First-principles data

Au2SnSb (R-3m) by optB88-vdW => elastic tensor component C$_{13}$ 63.73 GPa, elastic tensor component C$_{33}$ 75.96 GPa, elastic tensor component C$_{44}$ 33.49 GPa, ν (Hill average) 0.395, aggregate compressional wave velocity V$_P$ 2.878 km s⁻¹, aggregate shear-wave velocity V$_S$ 1.198 km s⁻¹
Sc$_2$RuFe (#123) by DFT (PBEsol) => elastic tensor component C$_{13}$ 70.03 GPa, elastic tensor component C$_{33}$ 195.9 GPa, elastic tensor component C$_{44}$ 51.20 GPa, maximum atom-resolved spin moment 1.530 μB, ν (Hill average) 0.285, aggregate compressional wave velocity V$_P$ 5.173 km s⁻¹
Ga$_2$Al$_4$P$_3$Sb$_3$ (#115) by DFT (PBEsol) => elastic tensor component C$_{13}$ 49.18 GPa, elastic tensor component C$_{33}$ 101.0 GPa, elastic tensor component C$_{44}$ 45.54 GPa, ν (Hill average) 0.267, empirical-model Hv 5.561 GPa, aggregate compressional wave velocity V$_P$ 5.372 km s⁻¹
Co$_4$NiAu (#123) by DFT (PBEsol) => elastic tensor component C$_{13}$ 175.3 GPa, elastic tensor component C$_{33}$ 267.1 GPa, elastic tensor component C$_{44}$ 113.4 GPa, maximum atom-resolved spin moment 1.705 μB, ν (Hill average) 0.315, aggregate compressional wave velocity V$_P$ 5.368 km s⁻¹